Simulation summary

Ir(MeCp)(chd) adsorbed on Ir(111), chd: 1,3-cyclohexadiene / rev-vdW-DF2 / shortest C–Ir bond length between adsorbate and surface 2.12 angstrom / longest Ir-C bond length in the adsorbate 2.42 angstrom / longest C-C bond length in the adsorbate 1.54 angstrom / Ir–H bond length in the adsorbate 1.84 angstrom / C–H bond length in the adsorbate 1.25 angstrom